| crystal | space group | system | method | remark | result |
|---|---|---|---|---|---|
| fluorinated In2O3(111) surface of the bixbyite phase at a F coverage of 10.1 nm⁻² | - | etch step *InF4 + *O + HF(g) + HF(g) → *InF4-F + *O-H + HF(g) (HF splitting its H-F bond over InF4 and O, with a second HF as the proton's relay), 1.78 nm^2 surface supercell | ωB97M-V//r2SCAN+rVV10 | not checked against measurements; the surface has many forms, and lower ones may exist | ΔE (separated reactants → separated products) -0.90 eV; reaction energy with products still adsorbed, relative to the separated reactants -1.65 eV; ΔE_des of the gaseous product 0.76 eV |
| bare Si(100) in the p(2×2) buckled-dimer reconstruction | - | C atom (in C2H6N; bonded to 3 H and N; 2.1 Å above the adsorbate-free surface's top heavy atom) of reacted Sn(NMe2)4 (split into C6H18N3Sn (on Si) and C2H6N (on Si)), 0.85 nm⁻² coverage | r2SCAN ΔSCF on r2SCAN+rVV10 geometries | not checked against measurements; other products may be lower | C 1s binding energy shift with respect to C bound to 3 H and one N in gas-phase TDMASn 0.05 eV; initial-state C 1s CLS (ref.: C bonded to 3 H and N in gas-phase Sn(NMe2)4) 1.59 eV; final-state (screening) part of the C 1s shift (relative to C bonded to 3 H and N in gaseous Sn(NMe2)4) -1.54 eV |
| first transition state in the aqueous cleavage of the Sb-O bond of Sb(OH)2-OSb(OH)2 (a cluster model of the native oxide of a III-V compound of Sb) by acid hydrolysis with H3O⁺ | - | 3 further explicit waters, etchant at 1 mol/L, associative path; at this point: Sb-O forms | ωB97M-V/SMD//B3LYP-D4 | - | bond order (Wiberg) of the Sb–O linkage to the departing fragment 0.70; IAO atomic charge at the Sb centre 1.64 e; IAO charge on the leaving O -0.98 e; Sb-O WBO (bond being formed) 0.04 |
| surface reaction SiH3Cl(ads) → SiH3(ads) + Cl(ads) on C49-TiSi2(021) with Si termination (lattice parameters a < c < b) | - | - | optB88-vdW//rev-vdW-DF2 | not checked against measurements | ΔE of reaction with adsorbates at infinite separation -1.24 eV |
| 4H-SiC | P63mc | O on C's site next to O on C's site, 4H polytype, charge +2, on the C site with 4 Si at 1.88 to 1.90 Å | r2SCAN meta-GGA | such values missed their lab check | C 1s binding energy shift relative to defect-free bulk in the initial-state approximation (single atom 2.5 Å from the defect centre) 0.91 eV; C 1s binding energy shift relative to defect-free bulk in the initial-state approximation (single atom 2.6 Å from the defect centre) 1.00 eV; initial-state C 1s core-level binding-energy shift relative to the perfect crystal (single atom 3.0 Å from the defect center, lower value of the 2 inequivalent sites at that distance) 0.86 eV; initial-state C 1s core-level shift (CLS, binding-energy scale) from pristine bulk for one atom in the shell 3.0 Å from the defect center, higher in value of the shell's 2 site classes 1.04 eV; C 1s binding energy shift relative to defect-free bulk in the initial-state approximation (single atom 3.4 Å from the defect centre) 0.73 eV; initial-state C 1s core-level binding-energy shift relative to the perfect crystal (single atom 3.6 Å from the defect center, lower value of the 2 inequivalent sites at that distance) 0.71 eV |
| reaction 3 [Al(N(CH3)2)3]2(g) + Ru(tmm)(CO)3(g) → RuAl6(s) + 53/6 HN(CH3)2(g) + 55/6 CH3NCH2(g) + 4/3 CH3CCH(g) + 3 CO(g) + 1/2 H2(g) | - | tmm: trimethylenemethane | rev-vdW-DF2 | this method missed its lab check, putting depositions too far uphill | ΔE_elec of reaction 23.25 eV; free energy of reaction, ΔGr, at 200 °C and a partial pressure of 1 bar for each gas 6.73 eV; free energy of reaction, ΔGr, at 300 °C and a partial pressure of 1 bar for each gas 3.58 eV; free energy of reaction, ΔGr, at 400 °C and a partial pressure of 1 bar for each gas 0.46 eV |
| O vacancy with added F near the Si4O5N2/Si(001) interface | - | at a depth of 0.3 Å in amorphous Si4O5N2 from interface 1 | HSE06 hybrid DFT | one site in one model; its depth differs with its charge; not checked against measurements | binding energy (positive if bound) relative to interstitial F 4.7 Å into the amorphous Si4O5N2 (Fermi level at the VBM of Si) 1.92 eV |
| a-InGaZnO (In:Ga:Zn = 1:3:2) | - | O atom (bonded to 1 In, 2 Ga and 1 Zn; to 1 In, 1 Ga and 1 Zn without the defect; 2.45 Å from the defect) at interstitial H (charge -1; as H on metal; nearest metals Zn at 1.8 Å, In at 1.9 Å, Ga at 2.7 Å, In at 3.2 Å and Ga at 3.2 Å) | r2SCAN meta-GGA | not checked against measurements; a learned potential made the glass; usually not the lowest form at this charge; without the cell's charged background, about 0.2 eV higher per unit of positive charge; with the core hole its sign may differ | ΔEB(O 1s, initial state) with respect to the pristine-film O average -0.41 eV; initial-state contribution to the O 1s binding energy shift, referenced to the same atom with no defect present 0.08 eV |
| CrB-type GeY | Cmcm | c < a < b setting | r2SCAN + Boltzmann transport with electron-phonon scattering | this method missed its lab check | ρa(295 K), phonon-limited 92.3 micro-ohm cm; electrical resistivity due to phonon scattering at 295 K, current along b 41.8 micro-ohm cm; electron-phonon resistivity at 295 K along [001] 14.2 micro-ohm cm; phonon-limited ρ (295 K, from direction-averaged σ) 28.6 micro-ohm cm; electron mean free path at 295 K, ρλ/ρph 7.25 nm |
| Al(N(CH3)2)2(acac)* dissociation into Al(N(CH3)2)2* and acac* on Al/Ni-terminated NiAl(110) | - | acac: acetylacetonate | harmonic transition-state theory on r2SCAN+rVV10//rev-vdW-DF2 | the same calculation in rev-vdW-DF2 missed its lab check on barriers; the saddle has no imaginary mode on a rigid slab; the barrier may be too low, as DFT didn't follow the whole path; the saddle is mainly another motion than the bond's breaking | log10 of the forward rate coefficient in s⁻¹ at 200 °C 0.4; log10 of the forward rate coefficient in s⁻¹ at 300 °C 2.7; log10 of the forward rate coefficient in s⁻¹ at 400 °C 4.3; log10 of the backward rate constant in site⁻¹ s⁻¹ at 300 °C and unit coverages 6.3; log10 of the reactive sticking coefficient at 300 °C 0.0 |
| bare Pt(111) surface | - | reaction BuPO3H2 → O2P(OH)Bu* + H* (by O-H scission; BuPO3H2 = butylphosphonic acid), 10 Pa gas pressure, 1.07 nm² cell | transition-state theory on r2SCAN+rVV10 | this method missed its lab check on sticking probabilities; assumes that the H is carried off; its electronic state is in doubt | log10 of the site-normalized net reaction rate in s⁻¹ at 150 °C, with competing channels neglected 4.3; log10 of the site-normalized net reaction rate in s⁻¹ at 250 °C, with competing channels neglected 4.3; log10 of the site-normalized net reaction rate in s⁻¹ at 350 °C, with competing channels neglected 4.3; log10 of the site-normalized net reaction rate in s⁻¹ at 450 °C, with competing channels neglected 4.2 |
| gaseous TaCl5(PH3) | - | - | PBE0-D3(BJ) | - | dipole moment 3.81 D; E_HOMO -8.54 eV; calculated ΔE_HOMO-LUMO 5.24 eV; zero-point vibrational energy (ZPVE) 88.7 kJ mol⁻¹; S°(298 K) 463 J/(mol K); harmonic vibrational frequency of the most intense IR band 356 cm⁻¹ |
| InGaZnO4 quenched into the amorphous state at 3 K ps⁻¹ | - | O atom (bonded to 1 In, 2 Ga and 1 Zn; 2.80 Å from the defect) at an O vacancy (charge 0; the missing O was bonded to 3 In; nearest metals In at 1.7 Å, In at 2.1 Å, In at 2.4 Å, Ga at 2.9 Å and Ga at 3.5 Å) | LAK on r2SCAN geometries | such values missed their lab check; a learned potential made the glass | ¹⁷O QCC (C_Q) 5.34 MHz |
| gaseous BMe2(O2CH) | - | - | PBE0-D3(BJ) | - | dipole moment 1.60 D; E_HOMO -8.72 eV; calculated ΔE_HOMO-LUMO 7.79 eV; zero-point vibrational energy (ZPVE) 269.6 kJ mol⁻¹; S°(298 K) 330 J/(mol K); harmonic vibrational frequency of the most intense IR band 1654 cm⁻¹ |
| hafnon (HfO4Si) | - | N atom occupying an O lattice site, charge 0, spin 1/2, about Cs symmetry, nucleus: Hf with 7 O at 2.11 to 2.31 Å and 1 N at 2.27 Å, 2.27 Å from the atom with the most spin | HSE06 hybrid DFT | the isotropic part lacks core polarization | isotropic hyperfine coupling constant of ¹⁷⁷Hf -17.0 MHz; axial hyperfine constant b of hafnium-177 with A∥ = a + 2b -0.59 MHz |
| gaseous Ti(NH2)(NMe2) | - | name: amido(dimethylamido)titanium | ωB97M-V without VV10//ωB97X-D3(BJ) | a structure keeps a stray imaginary mode | dipole moment 1.15 D |
| one Zn atom on a free-standing pristine TaS2 monolayer with the trigonal prismatic 1H structure | - | - | RPBE on rev-vdW-DF2 geometries | not checked against measurements | cross-layer diffusion barrier starting at the landing site 3.55 eV |
| wurtzite Zn0.67Mg0.33O:Li (4.17% of cation sites) with compensating O vacancies (2.08% of O sites) | - | σ = 0, single SQS configuration, Zn30Mg16Li2O47 | DFT-LDA | not checked against measurements | unit-cell edge length a 3.212 Å; lattice constant c 5.106 Å |
| Ti2AlN (titanium aluminum nitride) | P63/mmc | W atom occupying a Ti lattice site | optB86b-vdW on r2SCAN geometries | not checked against measurements | E_sol(W), μ_W = E_bulk(W), μ_Ti = E_bulk(Ti) 1.90 eV |
| elementary step CH3CCHCCH2* → CH3CCHCCH* + H* at the Al/Ir-terminated (110) surface of IrAl | - | - | rev-vdW-DF2 | - | transition-state C–H bond length for the bond being broken 1.55 Å; imaginary frequency of the transition state (magnitude, rigid slab) 870 cm⁻¹; Bader charge on the adsorbate in the transition state (net) -1.07 e; ZPE difference between transition state and initial state -0.14 eV |
| gaseous TeI | - | name: tellurium monoiodide | ωB97M-V without VV10//ωB97X-D3(BJ) | not checked against measurements | isotropic static electronic polarizability 11.3 Å3 |
| SrPb | Cmcm | r2SCAN structure, axes c < a < b | HSE06 + Boltzmann transport with a constant relaxation time | the same calculation in r2SCAN missed its lab check on Hall coefficients for a constant mean free path; a component's sign depends on the scattering that is assumed; so anisotropic that a polycrystal's value can lie far from the mean | 295 K ordinary Hall coeff. (low field, B along a, − for electrons, + for holes) -18.0 ×10⁻¹⁰ m³/C; initial slope dρ_H/dB of the ordinary Hall resistivity for B ∥ b at 295 K (negative if electron-like) 10.6 ×10⁻¹⁰ m³/C; RH (ordinary, B → 0, B ∥ c, T = 295 K, negative if electron-like) -3.06 ×10⁻¹⁰ m³/C; direction-averaged initial slope dρ_H/dB of the ordinary Hall resistivity at 295 K (negative if electron-like) -3.49 ×10⁻¹⁰ m³/C |
| Mo((CH3)3CN)2(N(CH3)2)2 adsorbed on Mo(321) | - | - | r2SCAN+rVV10//rev-vdW-DF2 | the same calculation in rev-vdW-DF2 missed its lab check on binding energies; some starts fell apart, so it may be short-lived | adsorption Gibbs free energy ΔG_ads(T, p) at T = 200 °C and p = 10 Pa, harmonic approximation -3.51 eV; adsorption Gibbs free energy ΔG_ads(T, p) at T = 300 °C and p = 10 Pa, harmonic approximation -3.12 eV; adsorption Gibbs free energy ΔG_ads(T, p) at T = 400 °C and p = 10 Pa, harmonic approximation -2.74 eV |
| SiCl3CH3* dissociation to CH3* + SiCl3* on Si-terminated WSi2(112) (tetragonal phase) | - | - | harmonic transition-state theory on r2SCAN+rVV10//rev-vdW-DF2 | the same calculation in rev-vdW-DF2 missed its lab check on barriers; only an estimate, as no saddle converged | log10 of the forward rate coefficient in s⁻¹ at 200 °C -10.1; log10 of the forward rate coefficient in s⁻¹ at 300 °C -6.1; log10 of the forward rate coefficient in s⁻¹ at 400 °C -3.2; log10 of the backward rate constant in site⁻¹ s⁻¹ at 300 °C and unit coverages -17.2; log10 of the reactive sticking coefficient at 300 °C -18.5 |
| AlF(OH)⁻ + OH channel of dissociative attachment to AlF(OH)2 in the gas phase | - | - | CCSD(T)//ωB97X-D3(BJ) | not checked against measurements | reaction threshold energy from thermochemistry at 0 K 3.83 eV |
| (111) surface of germanium with every outermost atom terminated by a single hydrogen atom | - | etch step (*Ge)3GeH + HBr(g) → (*Ge)3GeBr + H2(g) (HBr replacing H), supercell cross-section 1.25 nm² | transition-state theory on rev-vdW-DF2//r2SCAN+rVV10 | r2SCAN+rVV10 missed its lab check on barriers | log10 of the elementary-step rate per free surface site in s⁻¹ from the gas at p = 1 Torr and T = 25 °C -8.8; log10 of the elementary-step rate per free surface site in s⁻¹ from the gas at p = 1 Torr and T = 250 °C -3.4; log10 of the elementary-step rate per free surface site in s⁻¹ from the gas at p = 1 Torr and T = 600 °C -0.4; log₁₀ of the surface reaction rate constant k (s⁻¹) from the adsorbed state at 25 °C -1.7; log₁₀ of the surface reaction rate constant k (s⁻¹) from the adsorbed state at 250 °C 4.6 |
| the gas-phase dissociative ionization e⁻ + SiCpH3 → SiCpH2 + H⁺ + 2 e⁻ | - | - | CCSD(T)//ωB97X-D3(BJ) | not checked against measurements | reaction threshold energy from thermochemistry at 0 K 17.50 eV |
| a-InGaZnO (In:Ga:Zn = 1:1:4) | - | In atom (bonded to 5 O; 2.77 Å from the defect) at an O vacancy (charge 0; the missing O was bonded to 1 In, 1 Ga and 1 Zn; nearest metals Ga at 1.4 Å, Zn at 1.5 Å, In at 2.8 Å, Ga at 3.3 Å and Zn at 3.5 Å) | HSE06 on r2SCAN geometries | such values missed their lab check, which had only other elements; a learned potential made the glass | QCC C_Q for In-115 -111 MHz |
| monoclinic HfO2 | P21/c | C on O's site next to F on O's site, charge +2, spin 1/2, on the O site with 3 Hf at a mean 2.08 Å and the O site with 3 Hf at a mean 2.08 Å, about C1 symmetry, nucleus: O with 4 Hf at 2.12 to 2.25 Å, 3.19 Å from the atom with the most spin | DD-PBE0 on HSE06 geometries | - | isotropic hyperfine interaction with the oxygen-17 nucleus -6.45 MHz; ¹⁷O axial hyperfine parameter b with A∥ = a + 2b -2.15 MHz; electric quadrupole interaction constant eQV_zz/h of O-17 -0.87 MHz; spin density integrated over the atom's Voronoi cell 0.018 electrons |
| helium–silver neutral-atom pair in isolation | - | collision treated classically, repulsive wall only, lowest state found, as a function of relative translational energy | scalar-relativistic ωB97M-V | not checked against measurements | σm at 100 eV 1.57 Å²; σm at 300 eV 0.804 Å²; σm at 1000 eV 0.341 Å²; σm at 3000 eV 0.124 Å² |
| rhombohedral GeTe | - | Al atom occupying a Ge lattice site | r2SCAN+rVV10 | - | Bader charge on Al for defect charge state q = +1 1.74 e; Bader charge on Al for defect charge state q = 0 1.40 e; Bader charge on Al for defect charge state q = -1 1.09 e |
| unsupported (001) nanosheet comprising 6 cationic layers of orthorhombic Pca21-ZrO2 | - | polar axis: c, substitution: O → 2 F, substitutions per face per cell: 1, cell area: 27 Å², face labels: by as-cut polarization | r2SCAN+rVV10 | not checked against measurements; the film left that phase as it relaxed, and what it became depends on the search | mean cation–F bond length for 2-coordinate F on the negatively polarized surface 2.14 Å; average partial charge (Bader) of F with cation coordination number 2 at the negative polar surface -0.77 e; mean cation–O bond length for 2-coordinate O on the negatively polarized surface 1.95 Å; average partial charge (Bader) of O with cation coordination number 2 at the negative polar surface -1.17 e; mean cation–O bond length for 3-coordinate O on the negatively polarized surface 2.11 Å; average partial charge (Bader) of O with cation coordination number 3 at the negative polar surface -1.32 e |